Tl segregated at the Σ7 (321)[-111] symmetric tilt grain boundary in fcc Au, solute swapped for an Au atom 1.4 Å from the plane of the boundary, one per 0.95 nm² of boundary area by DFT-r2SCAN (remark: this method missed its lab check) => solute binding energy relative to a substitutional site in bulk Au, negative if bound -0.48 eV